Formula  Symmetry  Theory  Result  measured
Sr3MnTa2O9  P-3m1  HSE06 hybrid DFT  largest absolute integrated magnetization in any Mn atomic sphere 4.17 μB  -
tetragonal TlCuCl2F  I4/mcm, #140  HSE06 hybrid DFT  largest absolute integrated magnetization in any Cu atomic sphere 0.74 μB  -
orthorhombic iron(III) tantalate  Cmmm, #65  HSE06 hybrid DFT  largest absolute integrated magnetization in any Fe atomic sphere 4.08 μB; largest absolute integrated magnetization in any O atomic sphere 0.18 μB  FeTaO4 (P42/mnm): ordered moment = 2.96 μB (for Fe, 77 K)
cubic Be3Mn4Si3O12Se  P-43n, #218  HSE06 hybrid DFT  largest absolute integrated magnetization in any Mn atomic sphere 4.13 μB  -
monoclinic K3Ca(PO4)2  C2/m, #12  HSE06 hybrid DFT  largest absolute integrated magnetization in any O atomic sphere 0.33 μB  -
C8H13BaCoNO10  P-1  HSE06 hybrid DFT  largest absolute integrated magnetization in any Co atomic sphere 2.58 μB  -
monoclinic KNi2(SeO4)2(OH)·H2O  Cm, #8  HSE06 hybrid DFT  largest absolute integrated magnetization in any Ni atomic sphere 1.72 μB  -
BaCaWF7  P21/c  HSE06 hybrid DFT  largest absolute integrated magnetization in any W atomic sphere 1.48 μB  -